First-principles data

- monoclinic MgZnSi2Sb2P2 [#5]: r2SCAN volume per atom 24 A^3/atom